First-principles data

[DFT-HSE06] AsSbSe3, two-dimensional (2D) nanosheet (remark: doubtful: the step to a band edge, which was taken from another method's bands, may not hold here): calculated band gap = 1.06 eV
[HSE06@PBE] W2MoSe6, sheet: calculated band gap = 2.16 eV
[DFT-PBE] NiCu3 (space group No. 65): calculated band gap = 0.00 eV [measured: Cu0.75Ni0.25 (alloy, Fm-3m): band gap 0 eV (metallic, no gap)]
[DFT-PBEsol] In8Te4Se3S, two-dimensional (2D) nanosheet, under an in-plane biaxial strain of +0.75%: hole mass (harmonic mean over directions) = 0.214 m_e, energy relative to the unstrained cell = 0.762 meV/atom, mean in-plane stress, positive in tension = 0.456 N/m
[PET-OMAD-S (machine-learned potential)] AuInSn2 (space group No. 99), (001) in-plane biaxial strain of +1%: volume = 23.4 Å³ per atom
[HSE06@PBE] GeSi15 (space group No. 156), applied [0001]–[11-20] shear of +1.2%: calculated band gap = 0.91 eV
[DFT (LDA)] Ag2In (space group No. 194): density of states within about 0.2 eV of the Fermi level = 0.247 states/eV per atom
[DFT-PBE] gamma-Nb4N3 (space group No. 139): density of states within about 0.2 eV of the Fermi level = 0.393 states/eV per atom
[bond-order (force field)] ZnCd3Te4 (space group No. 215), uniaxial strain ε = -1.2% along [110]: lowest optical phonon at the zone centre (negative if imaginary) = 71.14 cm⁻¹
[revPBE+U] CdCl2-type NiCl2: largest spin moment on one atom = 1.729 μB [measured: ordered moment 2.11 μB (CdCl2 type, for Ni)]
[DFT-r2SCAN] Sr2HfSnO6 (space group No. 127): density = 7.017 g/cm³, mean distance to the nearest neighbour = 2.167 Å, lattice constant a = 5.723 Å, lattice constant c = 8.215 Å
[DFT-PBE] matlockite PbFCl, (001) in-plane biaxial strain of +3%: lattice constant a = 4.268 Å, lattice constant c = 7.077 Å, density = 6.742 g/cm³, mean distance to the nearest neighbour = 2.766 Å, shortest distance from F to its first shell of neighbours = 2.583 Å, longest distance from F to its first shell of neighbours = 2.583 Å [measured: unstrained PbFCl (matlockite, P4/nmm): a = 4.106, c = 7.23 Å, density 7.05 g/cm³]
[DFT-r2SCAN] K2MnNiF6 (space group No. 160): largest spin moment on one atom = 4.580 μB
[AM05] L12 Ni3Ge, P = 4 GPa (remark: without LO-TO splitting): top optical phonon = 344 cm⁻¹
[HSE06@PBE] In2TaNbP4I4, sheet, on the lattice of In2TaNbP4Br4 (remark: doubtful): electron affinity = 4.89 eV
[MACE-MPA-0 (machine-learned potential)] FePtNi2 (space group No. 216): energy of formation = -0.03 eV per atom